DFT (r2SCAN) predicts that a (100)-oriented surface of NbCuK2Se4 in Fddd, orthorhombic (5.7 Å film) has an electron affinity χ of 3.46 eV. HSEsol predicts that P_Se in a sheet of PtHfS3Se (25% P) (remark: doubtful) has an electron affinity χ of 5.32 eV. r²SCAN+rVV10 gives a (010)-oriented surface of ordered Mg0.5Cd0.25Zn0.25O in Cm, monoclinic (6.7 Å film) an electron affinity χ of 3.69 eV. sX-LDA predicts that a (11-20)-oriented surface of PbBaF6 in R-3, rhombohedral (11.1 Å film) has an electron affinity χ of 6.10 eV. DFT (r2SCAN) predicts that a (11-20)-oriented surface of CuLiNaF6 in P312, trigonal (5.0 Å film) has an electron affinity χ of 7.04 eV. DFT-PBEsol predicts that the (100) surface of Ca2Pb in Pnma (11.0 Å film) has an electron affinity χ of 2.52 eV. SG4 gives the (100) surface of tetragonal zircon BiVO4 in I41/amd (7.3 Å film) an electron affinity χ of 4.12 eV. DFT (r2SCAN) gives a (110)-oriented surface of B-Ta2O5 (9.1 Å film) an electron affinity χ of 3.38 eV. Experiment gives Ta2O5 (phase not stated) an electron affinity of 3.3 eV. DFT-PBEsol predicts that a (010)-oriented surface of Cu2BaP4 in Fddd, orthorhombic (7.5 Å film) has an electron affinity χ of 3.28 eV. hybrid DFT (HSE06) gives a (010)-oriented surface of Pb3SSeTe in P2_1/m, monoclinic (8.7 Å film) an electron affinity χ of 3.39 eV. rev-vdW-DF2 predicts that a sheet of BiSb3Se4Te2 in Cm (1 layer) has an electron affinity χ of 4.93 eV. r²SCAN+D3(BJ) gives a (11-20)-oriented surface of Y2CF2 in P-3m1, trigonal (10.9 Å film) an electron affinity χ of 1.65 eV. DFT (LDA) gives a (11-20)-oriented surface of ordered Mg0.2Cd0.6Zn0.2Te in R3m, rhombohedral (6.8 Å film) an electron affinity χ of 3.71 eV. r²SCAN+D3(BJ)-ATM predicts that a (11-20)-oriented surface of ordered In0.25Al0.75As0.5Sb0.5 in R3m, rhombohedral (10.6 Å film) has an electron affinity χ of 4.23 eV. r²SCAN+D4 predicts that a 2D form of CaO4Cl2 in Ccce, orthorhombic (2 layers) has an electron affinity χ of 1.47 eV. hybrid DFT (HSE06) predicts that a (001)-oriented surface of MoAl2O6 in P4_2/mnm, tetragonal (8.6 Å film) has an electron affinity χ of 3.25 eV. DFT-PBEsol gives a (010)-oriented surface of ordered Hg0.5Zn0.5S0.5Se0.5 in Pm, monoclinic (18.1 Å film) an electron affinity χ of 4.70 eV. DFT-PBEsol predicts that a (001)-oriented surface of HfY2O5 in Cmcm, orthorhombic (5.4 Å film) has an electron affinity χ of 1.45 eV. DFT (r2SCAN) gives a (110)-oriented surface of PtLa2N2 in I4/mmm, tetragonal (10.5 Å film) an electron affinity χ of 2.64 eV. hybrid DFT (HSE06) gives a film, in (11-20) orientation, of CuScO2 (about 10 Å thick, with In for the outermost Sc) an electron affinity χ of 2.95 eV. DFT (r2SCAN) predicts that the (11-20) surface of In5N2As2Sb in R3m (6.0 Å film) has an electron affinity χ of 4.53 eV. hybrid DFT (HSE06) gives a (100)-oriented surface of LaNaRb2F6 in I4/m, tetragonal (9.5 Å film) an electron affinity χ of 1.36 eV. DFT-PBEsol gives a (10-10)-oriented surface of AgRbF2 in R-3m, rhombohedral (3.5 Å film) an electron affinity χ of 2.70 eV. hybrid DFT (HSE06) gives a (100)-oriented surface of ThCsS2F in P2_1/m, monoclinic (7.9 Å film) an electron affinity χ of 1.81 eV. HSEsol+SOC gives a (010)-oriented surface of ordered PbCdS1.5Te0.5 in Cm, monoclinic (8.2 Å film) an electron affinity χ of 3.49 eV. GAM gives a (100)-oriented surface of SnCs2Br4I2 in I4/mmm, tetragonal (7.9 Å film) an electron affinity χ of 4.75 eV. r²SCAN+D3(BJ)-ATM predicts that a (100)-oriented surface of In3NP2 in Imm2, orthorhombic (7.9 Å film) has an electron affinity χ of 4.21 eV. DFT-PBEsol gives a (11-20)-oriented surface of LaSrAsS in R3m, rhombohedral (8.6 Å film) an electron affinity χ of 2.82 eV. HISS+SOC gives the (010) surface of Pb3SnSe4 in C2/m (8.6 Å film) an electron affinity χ of 3.84 eV. rVV10 predicts that a 2D form of Sb3AsS6 in Pmc2_1, orthorhombic (2 layers) (remark: doubtful) has an electron affinity χ of 4.90 eV. HISS+SOC predicts that a (010)-oriented surface of LaK3F6 in C2/m, monoclinic (13.3 Å film) has an electron affinity χ of 1.40 eV. HISS+SOC predicts that a 2D form of ZnPSeS2 in C2/m, monoclinic (2 layers) has an electron affinity χ of 3.39 eV.